1. Pt2AuIn (#123): DFT (r2SCAN) D(EF) 0.20 per eV per atom
2. Sn5Se7 (C2/m): r2SCAN+rVV10 D(EF) 0.19 per eV per atom
3. CaYGa2 (Amm2): DFT (r2SCAN) D(EF) 0.42 per eV per atom
4. La5Pt2 (#15): DFT (r2SCAN) D(EF) 1.09 per eV per atom
5. D023-VAl3 (I4/mmm): DFT (r2SCAN) D(EF) 0.49 per eV per atom
6. SrNbO3 (#167): DFT (r2SCAN) D(EF) 0.25 per eV per atom
7. TiMn3Ir2Al2 (#115): DFT (r2SCAN) D(EF) 0.50 per eV per atom
8. MgAg2Ga8 (#12): DFT (r2SCAN) D(EF) 0.31 per eV per atom
9. YCuAl3 (#107): DFT (r2SCAN) D(EF) 0.25 per eV per atom
10. Ca3Pd7Ag2 (#166): DFT (r2SCAN) D(EF) 0.36 per eV per atom
11. Co4AlSe8 (#216): DFT (r2SCAN) D(EF) 0.82 per eV per atom
12. SrRh2GaGe (#129): DFT (r2SCAN) D(EF) 0.40 per eV per atom
13. Zn2Ga2Sn (#139): DFT (r2SCAN) D(EF) 0.36 per eV per atom
14. AgCuO2 (P2/m): r2SCAN+U D(EF) 0.34 per eV per atom
15. LuAlSi (#63): DFT (r2SCAN) D(EF) 0.26 per eV per atom
16. Pd2RhGe (#69): DFT (r2SCAN) D(EF) 0.60 per eV per atom